Computed values

Calculations on Sr<sub>2</sub>Ca<sub>2</sub>Sb<sub>2</sub>Se in I4/mmm with HSE06 hybrid DFT yield a formation energy of -1.36 eV per atom.

Calculations on ZrHfSnSe<sub>6</sub> in P3m1 with DFT-LDA yield a formation energy of -1.00 eV per atom.

Calculations on Ca5Pb4Al in P4/mmm (at 0.5 GPa) with DFT-LDA yield a density of states within about 0.2 eV of the Fermi level of 0.367 states/eV per atom.

Calculations on Sc<sub>3</sub>Ni<sub>2</sub>Hg in P4/mmm with r2SCAN meta-GGA yield a volume of 17.5 Å³ per atom.

Calculations on Cu2CdGeSeS3 in P1 (P1 ordering, 50% unlike pairs) with DFT (PBEsol) yield an energy relative to the Cm order with 67% unlike pairs of 16.57 meV/atom.

With HSE06 hybrid DFT, we obtain for PbTl<sub>2</sub>MoWO<sub>8</sub> in R3m a calculated smallest direct gap of 4.703 eV.

Calculations on C<sub>2</sub>H<sub>6</sub>Cl<sub>5</sub>TaTe in Cmc2<sub>1</sub> (at 3 GPa) with r2SCAN+D3(BJ) yield a longest distance from H to its first shell of neighbours of 1.086 Å and a change in volume of -14.27 %.

Calculations on PtGe<sub>2</sub>O<sub>4</sub> in P2<sub>1</sub>/c with GW (G₀W₀@HSE06) yield a calculated band gap of 2.00 eV.